compound	symmetry	theory	remark	formation energy from the elements [eV/atom]
orthorhombic ScNbO4	#36	MACE-MPA-0 (machine-learned potential)	-	-3.06
tetragonal CaCu2SiTe4	#121	r2SCAN+D3(BJ)-ATM	-	-0.46
trigonal BaHfSb2O8	#164	PBEsol+D3(BJ)	-	-2.06
rhombohedral HgIn2Se2	#166	GGA-PBEsol	doubtful: it relaxed to a cell whose proportions differ from the given one's by over 8%	-0.32